{"formula": "NbReS2Se2", "sg": "Cm", "xc": "PBE+D3(BJ)", "mean distance from the Re site to its 6 nearest neighbours [Å]": 2.459}
{"formula": "Re3MoS5Se3", "sg": "Pm", "xc": "PBE+D3(BJ)", "mean distance from the Re site to its 6 nearest neighbours [Å]": 2.439}